{"compound": "HoSe2(110)", "space_group": "P4/nmm", "method": "r2SCAN+rVV10", "work function φ [eV]": 4.4}
{"compound": "CuFe2Ge2(100)", "space_group": "Pnma", "method": "r2SCAN meta-GGA", "work function φ [eV]": 5.0}
{"compound": "Zr10In3Sb3", "space_group": "P-62m", "system": "(10-12) surface", "method": "r2SCAN meta-GGA", "work function φ [eV]": 4.0}
{"compound": "NiCo3(20-21)", "space_group": "P63/mmc", "method": "r2SCAN meta-GGA", "work function φ [eV]": 4.8}
{"compound": "CuBaTe2(001)", "space_group": "P4/nmm", "method": "r2SCAN meta-GGA", "work function φ [eV]": 4.8}
{"compound": "Bi2Pu(001)", "space_group": "Cmcm", "method": "r2SCAN+rVV10", "work function φ [eV]": 3.7}
{"compound": "Au2GeO3(010)", "space_group": "Cmc21", "method": "r2SCAN meta-GGA", "work function φ [eV]": 6.1}
{"compound": "IrLaGe2(131)", "space_group": "Cmcm", "method": "r2SCAN meta-GGA", "work function φ [eV]": 3.8}
{"compound": "GaZnHf(11-20)", "space_group": "P-6m2", "method": "r2SCAN meta-GGA", "work function φ [eV]": 4.6}
{"compound": "Ni2BaP2(001)", "space_group": "I4/mmm", "system": "without spin polarization", "method": "r2SCAN meta-GGA", "work function φ [eV]": 1.6}
{"compound": "AlTc2(110)", "space_group": "I4/mmm", "method": "DFT (PBEsol)", "work function φ [eV]": 4.7}
{"compound": "AuY(010)", "space_group": "Cmcm", "method": "r2SCAN meta-GGA", "work function φ [eV]": 3.4}
{"compound": "Ir3Ti4(01-3)", "space_group": "P-1", "method": "r2SCAN meta-GGA", "work function φ [eV]": 4.3}
{"compound": "W2Ta5(105)", "space_group": "I4/mmm", "method": "r2SCAN meta-GGA", "work function φ [eV]": 4.5}
{"compound": "Sc3BiTe2(01-15)", "space_group": "R-3m", "method": "r2SCAN meta-GGA", "work function φ [eV]": 2.9}
{"compound": "Ga3Nb5(101)", "space_group": "I4/mcm", "method": "r2SCAN meta-GGA", "work function φ [eV]": 4.0}